Calculated properties

According to PBEsol, Rb2PdCdHgCl8 (space group Cm) (remark: doubtful: the cell and its end members may not have kept one structure) has an enthalpy of mixing ΔH_mix from the C2/m end members Rb2PdHg2Cl8 and Rb2PdCd2Cl8 of 4.458 meV per atom.